Computed values

BaAg2GeTe3S [P1] | r2SCAN + spin-orbit coupling (remark: The undoped crystal's own electrons and holes change the coefficient by 10 μV/K or more up to 10¹⁹ per cm³ at 600 K and up to 10¹⁹ at 900 K, and the second set's often at heavier doping and lower temperature too. Those values, of which some even have their sign reversed, hang on the gap, and on giving electrons and holes the same relaxation time. r2SCAN usually makes a gap too narrow. HSE06 gives these bands a gap of 0.65 eV) | undoped electrical conductivity over relaxation time at room temperature: 0.0076 ×10¹⁸ per Ω m s | undoped electrical conductivity over relaxation time at 600 K: 0.24 ×10¹⁸ per Ω m s | undoped electrical conductivity over relaxation time at 900 K: 0.97 ×10¹⁸ per Ω m s
SrCuAs [P63/mmc] | r2SCAN + spin-orbit coupling (remark: The undoped crystal's own electrons and holes change the coefficient by 10 μV/K or more up to 10¹⁹ per cm³ at 300 K, up to 10¹⁹ at 600 K and up to 10²⁰ at 900 K, and the second set's often at heavier doping and lower temperature too. Those values hang on the gap, and on giving electrons and holes the same relaxation time. r2SCAN usually makes a gap too narrow. HSE06 gives these bands a gap of 0.49 eV) | ratio of a-axis electrical conductivity to relaxation time at room temperature without doping: 0.82 ×10¹⁸ per Ω m s | ratio of a-axis electrical conductivity to relaxation time at 600 K without doping: 4.3 ×10¹⁸ per Ω m s | ratio of a-axis electrical conductivity to relaxation time at 900 K without doping: 10 ×10¹⁸ per Ω m s | σc/τ (undoped, 300 K): 0.15 ×10¹⁸ per Ω m s | σc/τ (undoped, 600 K): 0.85 ×10¹⁸ per Ω m s | σc/τ (undoped, 900 K): 2.0 ×10¹⁸ per Ω m s
SnAs4Se7 [P-3m1] | HSE06 + spin-orbit coupling | undoped electrical conductivity over relaxation time at room temperature: 0.00096 ×10¹⁸ per Ω m s | undoped electrical conductivity over relaxation time at 600 K: 0.11 ×10¹⁸ per Ω m s | undoped electrical conductivity over relaxation time at 900 K: 0.60 ×10¹⁸ per Ω m s
YCuSnS3 [P21/m] | r2SCAN + spin-orbit coupling | relaxation-time-normalized electrical conductivity of the undoped crystal along its most conductive axis at 900 K: 0.0012 ×10¹⁸ per Ω m s | undoped σ/τ along the second-best conducting axis at 900 K: 0.00074 ×10¹⁸ per Ω m s | σ/τ (no doping, third principal direction, T = 900 K): 0.00029 ×10¹⁸ per Ω m s
silver gallium oxide [Pna21] | r2SCAN + spin-orbit coupling (remark: The undoped crystal's own electrons and holes change the coefficient by 10 μV/K or more up to 10¹⁹ per cm³ at 600 K and up to 10²⁰ at 900 K, and the second set's often at heavier doping and lower temperature too. Those values, of which some even have their sign reversed, hang on the gap, and on giving electrons and holes the same relaxation time. r2SCAN usually makes a gap too narrow. HSE06 gives these bands a gap of 1.78 eV; The holes are so heavy that they may hop rather than move in bands, which the calculation assumes) | ratio of a-axis electrical conductivity to relaxation time at 600 K without doping: 0.032 ×10¹⁸ per Ω m s | ratio of a-axis electrical conductivity to relaxation time at 900 K without doping: 0.42 ×10¹⁸ per Ω m s | σbb/τ at zero doping and T = 600 K: 0.046 ×10¹⁸ per Ω m s | σbb/τ at zero doping and T = 900 K: 0.58 ×10¹⁸ per Ω m s | σc/τ (undoped, 600 K): 0.036 ×10¹⁸ per Ω m s | σc/τ (undoped, 900 K): 0.47 ×10¹⁸ per Ω m s
Zr3Pd4Bi2Sb2 [I-42m] | r2SCAN + spin-orbit coupling (remark: The undoped crystal's own electrons and holes change the coefficient by 10 μV/K or more up to 10¹⁸ per cm³ at 600 K and up to 10¹⁹ at 900 K, and the second set's often at heavier doping and lower temperature too. Those values, of which some even have their sign reversed, hang on the gap, and on giving electrons and holes the same relaxation time. HSE06 gives these bands a gap of 0.58 eV) | undoped electrical conductivity over relaxation time at room temperature: 0.00019 ×10¹⁸ per Ω m s | undoped electrical conductivity over relaxation time at 600 K: 0.052 ×10¹⁸ per Ω m s | undoped electrical conductivity over relaxation time at 900 K: 0.46 ×10¹⁸ per Ω m s
YInSeS [P-6m2] | r2SCAN + spin-orbit coupling (remark: The undoped crystal's own electrons and holes change the coefficient by 10 μV/K or more up to 10¹⁸ per cm³ at 900 K, and the second set's often at heavier doping and lower temperature too. Those values hang on the gap, and on giving electrons and holes the same relaxation time. r2SCAN usually makes a gap too narrow. HSE06 gives these bands a gap of 1.16 eV) | undoped electrical conductivity over relaxation time at 600 K: 0.00055 ×10¹⁸ per Ω m s | undoped electrical conductivity over relaxation time at 900 K: 0.021 ×10¹⁸ per Ω m s
PtGa [P213] | HSE06 + spin-orbit coupling | undoped electrical conductivity over relaxation time at room temperature: 190 ×10¹⁸ per Ω m s | undoped electrical conductivity over relaxation time at 600 K: 190 ×10¹⁸ per Ω m s | undoped electrical conductivity over relaxation time at 900 K: 200 ×10¹⁸ per Ω m s